DFT results

Q: What does PET-OMAD-S (machine-learned potential) give for ordered Hf0.5Ti0.5B2 (space group P6/mmm)?
A: The K_0 is 225 GPa.

Q: What does WC give for MoPt2-type Pt2V (-2.25% biaxial strain parallel to (010), zero out-of-plane strain)?
A: The density of electronic states g(E) within roughly 0.2 eV on either side of the Fermi level is 0.639 states/eV per atom and the Fermi-surface average of v_F is 4.992 10⁵ m/s.

Q: What does BEEF-vdW give for Hf3CN2 (space group Immm)?
A: The cell volume per atom is 12.0 Å^3/atom.

Task: estimate the PET-OMat-S (machine-learned potential) result for Ca2PdAu (space group Fm-3m) (-1% biaxial strain in the (110) plane) (remark: without LO-TO splitting).
Answer: top zone-centre optical mode 208 cm-1

Task: estimate the HSE06+D3(BJ) result for ZrSn3S7Te (space group P3m1).
Answer: calculated electronic band gap 0.00 eV

Q: What does AM05 give for Sr2SH2 (space group P-3m1)?
A: The cell volume per atom is 20.7 Å^3/atom.

Q: What does r2SCAN give for BiHgAgF6 (space group P3) (remark: doubtful)?
A: The hole eff. mass (directional harmonic avg.) is 6.930 mₑ.

Q: What does r²SCAN+D3(BJ)-ATM give for ordered Ba0.5Sr0.5La2ZnO5 (space group I422)?
A: The static dielectric constant κ is 42.3.

Q: What does PBEsol give for RuMo (space group Pmma)?
A: The cell volume per atom is 14.3 Å^3/atom.

Q: What does r2SCAN give for Al2Pd3 (space group I4/mmm)?
A: The a-axis length is 3.048 angstrom, the c-axis lattice parameter is 15.38 angstrom, the mass density is 8.670 g cm⁻³ and the average nearest-neighbor distance is 2.560 angstrom.

Q: What does WC give for Sc3LuO6 (space group R-3)?
A: The calculated E_g^dir is 3.990 eV.

Task: estimate the HSE12s result for ZnAg2GeS3Se (space group Cm) (remark: without LO-TO splitting).
Answer: top zone-centre optical mode 383 cm-1

Q: What does HSE06 give for WRuIr2 (space group I-4m2)?
A: The density of electronic states g(E) within roughly 0.2 eV on either side of the Fermi level is 0.497 states/eV per atom and the Fermi-surface average of v_F is 5.631 10⁵ m/s.

Task: estimate the PBEsol result for In5YO9 (space group Cm).
Answer: formation energy per atom -1.90 eV atom⁻¹

Task: estimate the rVV10 result for HfZrSnTe6 (space group P312).
Answer: cell volume per atom 32.6 Å^3/atom

Task: estimate the GFN1-xTB (tight binding) result for ordered Ge0.4Sn0.6 (space group R3m).
Answer: K_0 63 GPa

Q: What does r2SCAN give for ordered AuIn0.5Al0.5SSe (space group C2) (-2% (010) biaxial strain) (remark: doubtful: two programs disagree under PBEsol)?
A: The lattice constant b is 12.00 angstrom, the c-axis lattice parameter is 5.572 angstrom, the minimum first-shell distance around Au is 2.301 angstrom, the maximum first-shell Au–neighbour separation r_max is 2.415 angstrom and the strain perpendicular to the (010) plane is 2.347 %.

Task: estimate the r2SCAN result for ordered SrBr1.75Cl0.25 (space group P-43m).
Answer: formation energy per atom -2.57 eV atom⁻¹

Task: estimate the N12 result for Ga2Al2In3SbAs6 (space group Cm).
Answer: formation energy per atom -0.20 eV atom⁻¹

Task: estimate the PBEsol result for InRbO2 (space group R3m).
Answer: elastic modulus C33 186.4 GPa, elastic modulus C44 24.31 GPa, Poisson's ratio (Voigt–Reuss–Hill average) 0.304, speed of sound (longitudinal, polycrystalline) 4.854 km/s, v_t (polycrystal) 2.575 km/s and θ_D from elastic constants 344.8 K

Task: estimate the PBEsol+SOC result for AgNi4Sc (space group F-43m).
Answer: density of electronic states g(E) within roughly 0.2 eV on either side of the Fermi level 1.069 states/eV per atom

Task: estimate the PBEsol result for NiRuTaW (space group Pmmm) (at the lattice parameters of WMoRuNi).
Answer: magnetic moment 0.00 Bohr magnetons per atom

Task: estimate the LDA result for Au4Si (space group I-42m).
Answer: formation energy per atom -0.04 eV atom⁻¹

Q: What does PBEsol give for hexagonal tungsten mononitride (space group P-6m2) (+1.5% [0001]/[1-100] shear strain)?
A: The wavenumber of the lowest-lying optical phonon at the Brillouin zone centre (negative if imaginary) is 457.2 cm-1.

Q: What does PBEsol give for ordered In0.2Al0.8N (space group Imm2)?
A: The direction-averaged n(0) is 2.280.

Task: estimate the rSCAN result for ordered Ge0.3Si0.7 (space group R3m).
Answer: average electron effective mass 0.26 mₑ

Task: estimate the r2SCAN result for RhInTe2 (space group R-3m).
Answer: cell volume per atom 29.8 Å^3/atom

Q: What does PBEsol give for TaSn2ScO6 (space group Amm2)?
A: The static dielectric constant κ is 39.3.

Q: What does HSE06 give for Sc2S2Te (space group Immm)?
A: The calculated E_g^dir is 2.204 eV.

Task: estimate the PBEsol result for TiRuNiAl (space group P4mm).
Answer: K_0 199 GPa

Q: What does rev-vdW-DF2 give for Hf3ZrTi2Au3Cu3 (space group Cmm2) (+2.4% uniaxial strain along [001])?
A: The calculated electronic band gap is 0.00 eV.

Q: What does HSEsol give for barium carbonate (space group R3m) (+1% biaxial strain parallel to (0001), zero out-of-plane strain)?
A: The calculated E_g^dir is 6.496 eV, the strain energy per atom is 1.088 meV atom⁻¹ and the average of the two in-plane principal stresses (tension taken as positive) is 1.651 GPa.